180°-twisted (antiparallel) SnSe2 bilayer whose stacking slides from AbC AcB to AbC BaC, layers pressed together at 1 GPa, registry given from bottom to top, anions as capital letters | r²SCAN+rVV10 (remark: not checked against measurements) | C11 (2D, monolayer) 70.6 N/m | C12 (2D, monolayer) 17.3 N/m